When Li at the Ga position neighboring Sc at the Ga position (LiGa–ScGa) in hexagonal GaN (charge -2, Cs symmetry, local vibrational mode: the 9th highest of 9, in a phonon gap) is calculated with r²SCAN, the share of the mode's kinetic energy (on the defect's Li) is 0.37, the share of the mode's kinetic energy (on an N 2.05 Å from the defect's Li) is 0.23, the share of the mode's kinetic energy (on a nearby Ga) is 0.07, the share of the mode's kinetic energy (on an N 2.03 Å from the defect's Li) is 0.04, the share of the mode's kinetic energy (on a nearby Sc) is 0.03 and the angle of the motion from the c axis (for the defect's Li) is 50 degrees.